Simulation summary

formula	system	method	remark	result
Ga–As bond cleavage in Ga(OH)₂(H₂O)-AsH₂ (a cluster model of GaAs) by OH⁻ in aqueous solution	1 further explicit water, etchant at 1 mol/L, hydrolysis	DLPNO-CCSD(T)/CBS//B3LYP-D4 plus ωB97M-V/SMD solvation	this method missed its lab check; the metal has fewer neighbors than in many solids, so may react far more easily than its film; the metal may hold too few waters; with so few waters the separated reactants lie too high, so the etchant seems too reactive; ωB97M-V's barriers on metals are below measured ones	Gibbs free energy barrier at 25 °C (largest rise from the reactants or any preceding minimum) 93.6 kJ mol⁻¹; base-10 logarithm of the per-bond Eyring rate in s⁻¹ at 25 °C and an etchant concentration of 1 mol L⁻¹ -3.6
reaction in which aqueous H₂O₂ oxidizes the silicon–silicon bond of the SiH₂(OH)-Si(GeH₃)₃ cluster model for SiGe	3 additional explicit water molecules, 1 M etchant, stepwise oxidation	PBE0-D3(BJ)/SMD//B3LYP-D4	this method missed its lab check	Gibbs free energy barrier at 25 °C (largest rise from the reactants or any preceding minimum) 84.9 kJ mol⁻¹; base-10 logarithm of the per-bond Eyring rate in s⁻¹ at 25 °C and an etchant concentration of 1 mol L⁻¹ -2.1
the aqueous oxidation of the Ge-Ge bond of GeH(SiH3)2-GeH3 (a cluster model of SiGe) by HO2⁻	3 further explicit waters, etchant at 1 mol/L, multistep oxidation	r²SCAN-D4/SMD//B3LYP-D4	this method missed its lab check; ωB97M-V's barriers for Ge and SiGe are far above those from measured etch rates	Gibbs free energy barrier at 25 °C (largest rise from the reactants or any preceding minimum) 90.5 kJ mol⁻¹; base-10 logarithm of the per-bond Eyring rate in s⁻¹ at 25 °C and an etchant concentration of 1 mol L⁻¹ -3.1
the aqueous cleavage of the Si-N bond of Si(NH2)3-NHSi(OH)3 (a cluster model of silicon nitride) by HF	3 further explicit waters, etchant at 1 mol/L, associative path	PBE0-D3(BJ)/SMD//B3LYP-D4	this method missed its lab check; probably overstates the barrier, as another protonated group would leave first; ωB97M-V's Si-N barriers are far below those from measured etch rates	Gibbs free energy barrier at 25 °C (largest rise from the reactants or any preceding minimum) 34.5 kJ mol⁻¹; base-10 logarithm of the per-bond Eyring rate in s⁻¹ at 25 °C and an etchant concentration of 1 mol L⁻¹ 6.7
aqueous cleavage of the Zn-O bond of Zn(OH)(H2O)2-OZn(OH)(H2O)2 (a cluster model of an oxide of In, Ga, Zn or Sn, such as IGZO or ITO) by HO2⁻ (keeping its O-O bond)	3 additional explicit water molecules, 1 M etchant, pathway in which the metal first binds the incoming group	ωB97M-V/C-PCM//B3LYP-D4	this method missed its lab check; the metal has fewer neighbors than in many solids, so may react far more easily than its film; the metal may hold too few waters; ωB97M-V's barriers on metals are below measured ones; forms with a further bridge, which can be much lower, were left out	Gibbs free energy barrier at 25 °C (largest rise from the reactants or any preceding minimum) 30.2 kJ mol⁻¹; base-10 logarithm of the per-bond Eyring rate in s⁻¹ at 25 °C and an etchant concentration of 1 mol L⁻¹ 7.5
the aqueous cleavage of the Si-N bond of Si(NH2)3-N(SiH3)2 (a cluster model of silicon nitride) by HF	3 further explicit waters, etchant at 1 mol/L, an alternative to the lowest path found, associative path	PBE0-D3(BJ)/SMD//B3LYP-D4	this method missed its lab check; ωB97M-V's Si-N barriers are far below those from measured etch rates	Gibbs free energy barrier at 25 °C (largest rise from the reactants or any preceding minimum) 79.3 kJ mol⁻¹
the aqueous oxidation of the Si-Ge bond of Si(OSiH3)(GeH3)2-GeH3 (a cluster model of SiGe under its native oxide) by peracetic acid	3 further explicit waters, etchant at 1 mol/L, an alternative to the lowest path found, multistep oxidation	ωB97M-V/SMD//B3LYP-D4	this method missed its lab check; ωB97M-V's barriers for Ge and SiGe are far above those from measured etch rates	Gibbs free energy barrier at 25 °C (largest rise from the reactants or any preceding minimum) 99.6 kJ mol⁻¹
aqueous-phase scission by H₃PO₄ of the In–N linkage in the [In(OH)₃–NH₂]⁻ cluster representing InN in basic solution	3 additional explicit water molecules, 1 M etchant, pathway in which the metal first binds the incoming group	PBE0-D3(BJ)/SMD//B3LYP-D4	this method missed its lab check; the metal has fewer neighbors than in many solids, so may react far more easily than its film; the metal may hold too few waters; ωB97M-V's barriers on metals are below measured ones	Gibbs free energy barrier at 25 °C (largest rise from the reactants or any preceding minimum) 48.2 kJ mol⁻¹; base-10 logarithm of the per-bond Eyring rate in s⁻¹ at 25 °C and an etchant concentration of 1 mol L⁻¹ 4.4
the aqueous cleavage of the In-As bond of InCl2(H2O)-AsH2 (a cluster model of InAs) by water	3 further explicit waters, in pure water, hydrolysis	r²SCAN-D4/SMD//B3LYP-D4	this method missed its lab check; the metal has fewer neighbors than in many solids, so may react far more easily than its film; the metal may hold too few waters; ωB97M-V's barriers on metals are below measured ones	Gibbs free energy barrier at 25 °C (largest rise from the reactants or any preceding minimum) 73.1 kJ mol⁻¹; log10 k (Eyring, per bond, k in s⁻¹, 25 °C, pure water) 0.0
HF attack on a Ga(OH)₂(H₂O)-PH₂ cluster representing GaP with Ga–P bond rupture in aqueous medium	1 further explicit water, etchant at 1 mol/L, a path on which the metal first binds the new group	DLPNO-CCSD(T)/CBS//B3LYP-D4 plus ωB97M-V/SMD solvation	this method missed its lab check; the metal has fewer neighbors than in many solids, so may react far more easily than its film; the metal may hold too few waters; ωB97M-V's barriers on metals are below measured ones	Gibbs free energy barrier at 25 °C (largest rise from the reactants or any preceding minimum) 71.4 kJ mol⁻¹; base-10 logarithm of the per-bond Eyring rate in s⁻¹ at 25 °C and an etchant concentration of 1 mol L⁻¹ 0.3
aqueous Sc(OH)₂(H₂O)-OSc(OH)₂(H₂O) + HF + H₃O⁺ reaction (Sc–O cleavage, Sc₂O₃ cluster model)	route starting with metal binding of the new group, in 1 M pre-associated etchant with 3 extra explicit solvent waters	ωB97M-V/SMD//B3LYP-D4	this method missed its lab check; the metal has fewer neighbors than in many solids, so may react far more easily than its film; the metal may hold too few waters; ωB97M-V's barriers on metals are below measured ones; forms with a further bridge, which can be much lower, were left out	Gibbs free energy barrier at 25 °C (largest rise from the reactants or any preceding minimum) 58.4 kJ mol⁻¹; log10(k_Eyring/s⁻¹) per bond at 25 °C with 1 mol/L pre-associated etchant 2.6
reaction in which H₂O₂ in water oxidizes the germanium–silicon bond of the SiGe model cluster GeH₂(OH)-SiH₃	3 additional explicit water molecules, 1 M etchant, stepwise oxidation	ωB97M-V/C-PCM//B3LYP-D4	this method missed its lab check; ωB97M-V's barriers for Ge and SiGe are far above those from measured etch rates	Gibbs free energy barrier at 25 °C (largest rise from the reactants or any preceding minimum) 89.0 kJ mol⁻¹; base-10 logarithm of the per-bond Eyring rate in s⁻¹ at 25 °C and an etchant concentration of 1 mol L⁻¹ -2.8
H₂SO₄ attack on an Al(OH)₂(H₂O)-OAl(OH)₂(H₂O) cluster representing Al₂O₃ with Al–O bond rupture in aqueous medium	route starting with metal binding of the new group, in 1 M pre-associated etchant with 3 extra explicit solvent waters	ωB97M-V/SMD//B3LYP-D4	this method missed its lab check; the metal has fewer neighbors than in many solids, so may react far more easily than its film; the metal may hold too few waters; ωB97M-V's barriers on metals are below measured ones; forms with a further bridge, which can be much lower, were left out	Gibbs free energy barrier at 25 °C (largest rise from the reactants or any preceding minimum) 69.1 kJ mol⁻¹; log10(k_Eyring/s⁻¹) per bond at 25 °C with 1 mol/L pre-associated etchant 0.7
aqueous cleavage of the Si-O bond of Si(OH)2(O⁻)-OSiH3 (a cluster model of SiO2 in an alkali) by water	neat H₂O, associative path, 3 added explicit H₂O	ωB97M-V/SMD//B3LYP-D4	this method missed its lab check	Gibbs free energy barrier at 25 °C (largest rise from the reactants or any preceding minimum) 52.0 kJ mol⁻¹; log10 k (Eyring, per bond, k in s⁻¹, 25 °C, pure water) 3.7
the aqueous cleavage of the Si-O bond of Si(OSi(OH)3)F2-OSi(OH)3 (a cluster model of SiO2) by HF with H3O⁺	3 further explicit waters, etchant at 1 mol/L, its parts already together, an alternative to the lowest path found, associative path	r²SCAN-D4/SMD//B3LYP-D4	this method missed its lab check	Gibbs free energy barrier at 25 °C (largest rise from the reactants or any preceding minimum) 42.8 kJ mol⁻¹
HBr attack on a TaO(OH)₂-OTaO(OH)₂ cluster representing Ta₂O₅ with Ta–O bond rupture in aqueous medium	route starting with metal binding of the new group, in 1 M pre-associated etchant with 3 extra explicit solvent waters	ωB97M-V/C-PCM//B3LYP-D4	this method missed its lab check; the metal has fewer neighbors than in many solids, so may react far more easily than its film; the metal may hold too few waters; ωB97M-V's barriers on metals are below measured ones; forms with a further bridge, which can be much lower, were left out	free energy of activation ΔG_act (25 °C, max. rise from reactants or any prior minimum, even off-path) 81.7 kJ mol⁻¹; log10(k_Eyring/s⁻¹) per bond at 25 °C with 1 mol/L pre-associated etchant -1.5